Simulation summary

compound & space group & theory & remark & formation energy referenced to the Cm phases of GaAlO3 and InAlO3 [meV/atom] \\
\hline
ordered In0.5Ga0.5AlO3 & Cm, no. 8 & LDA & doubtful: it includes the strain energy of another functional's geometry & -13.56 \\